[ωB97M-V//ωB97X-D3(BJ)] gas-phase DEA reaction CFClBrI + e⁻ → CFClI⁻ + Br (remark: not checked against measurements): thermochemical threshold energy at 0 K = 0.14 eV
[PBE0-D3(BJ)//ωB97X-D3(BJ)] gas-phase dissociative ionization e⁻ + MoMeCl5 → MoCl5⁺ + CH3 + 2 e⁻ (remark: not checked against measurements): thermochemical threshold energy at 0 K = 9.57 eV
[ωB97M-V//ωB97X-D3(BJ)] reaction MnO3Cl(g) + e⁻ → MnO2Cl⁺(g) + O(g) + 2e⁻ (remark: not checked against measurements; unsure, as CCSD(T) disagrees; the double hybrid and the other functionals disagree; spin-contaminated): thermochemical threshold energy at 0 K = 13.67 eV
[B2GP-PLYP-D3(BJ)//ωB97X-D3(BJ)] gas-phase dissociative electron attachment e⁻ + Zn(CH2tBu)Cl → ZnCl + CH2tBu⁻ (remark: not checked against measurements): thermochemical threshold energy at 0 K = 3.04 eV